Computed values

Calculations on a V<sub>Zr</sub><sup>×</sup> center in orthorhombic Sc<sub>3</sub>ZrN<sub>4</sub> in Cmmm (32-atom cell) with DFT-PBEsol yield a density of states within about 0.4 eV of the Fermi energy of 0.043 states/eV per atom.
Calculations on a Mg<sub>Sn</sub> center (site 1 of 2) in trigonal Au<sub>3</sub>In<sub>4</sub>Sn<sub>2</sub> in P3m1 (1 in 8) with SG4 yield a density of states within about 0.4 eV of the Fermi energy of 0.332 states/eV per atom.
With vdW-DF2, we obtain for a V<sub>La</sub><sup>×</sup> center (next to 8 La and 4 Y) in tetragonal La<sub>6</sub>YAl in P4/mmm (32-atom cell) a density of states within about 0.4 eV of the Fermi energy of 1.530 states/eV per atom.
Calculations on a He<sub>i</sub><sup>×</sup> center in orthorhombic Nb<sub>14</sub>WRh in Cmmm (32-atom cell) with optPBE-vdW yield a density of states within about 0.4 eV of the Fermi energy of 0.972 states/eV per atom.
With DFT (r2SCAN), we obtain for a Pt<sub>Sn</sub><sup>×</sup> center in tetragonal Pt<sub>6</sub>AgSn in P4/mmm (32-atom cell) a density of states within about 0.4 eV of the Fermi energy of 0.860 states/eV per atom.
With rev-vdW-DF2, we obtain for trigonal Ba<sub>6</sub>RhSb<sub>2</sub> in P31m a density of states within about 0.4 eV of the Fermi energy of 0.777 states/eV per atom.
Calculations on a Pd<sub>Ru</sub> center in tetragonal Ta<sub>5</sub>Ru in P4/mmm (1 in 4) with DFT-PBEsol yield a density of states within about 0.4 eV of the Fermi energy of 0.804 states/eV per atom.
With TASK, we obtain for a V<sub>Mg</sub><sup>×</sup> center in cubic MgTiNi<sub>4</sub> in F-43m (24-atom cell) a density of states within about 0.4 eV of the Fermi energy of 0.781 states/eV per atom.
With DFT-PBEsol, we obtain for cubic Ti<sub>3</sub>Sn in Pm-3n a density of states within about 0.4 eV of the Fermi energy of 1.502 states/eV per atom.
With hybrid DFT (HSE06), we obtain for a Ti<sub>Zr</sub><sup>×</sup> center in hexagonal ZrTiCSe in P6<sub>3</sub>mc (32-atom cell) a density of states within about 0.4 eV of the Fermi energy of 0.231 states/eV per atom.
With optPBE-vdW, we obtain for an Y<sub>V</sub> center in vanadium aluminum carbide MAX phase in P6<sub>3</sub>/mmc (1 in 16) a density of states within about 0.4 eV of the Fermi energy of 0.590 states/eV per atom.
Calculations on a Mo<sub>Al</sub> center in B2 rhodium aluminide (1 in 16) with SOGGA yield a density of states within about 0.4 eV of the Fermi energy of 0.500 states/eV per atom, a spin polarisation in the vicinity of the Fermi level of 17.26 % and a largest local spin magnetic moment μ<sub>spin</sub> of 1.153 μB.
Calculations on a V<sub>Ca</sub><sup>×</sup> center in hexagonal CaRh<sub>3</sub>GaGe in P-6m2 (36-atom cell) with rMS-RPBEl yield a density of states within about 0.4 eV of the Fermi energy of 0.507 states/eV per atom.
With DFT-PBEsol, we obtain for a Ca<sub>Au</sub><sup>×</sup> center in tetragonal CaAu<sub>2</sub>Ge<sub>2</sub> in I4/mmm (25-atom cell) a density of states within about 0.4 eV of the Fermi energy of 0.302 states/eV per atom.
Calculations on cubic SrLaAuIn in F-43m with HSE12s yield a density of states within about 0.4 eV of the Fermi energy of 0.581 states/eV per atom.
Calculations on tetragonal LaYPd<sub>5</sub>Ga<sub>2</sub> in P4/mmm with v2-sregTM yield a density of states within about 0.4 eV of the Fermi energy of 0.500 states/eV per atom.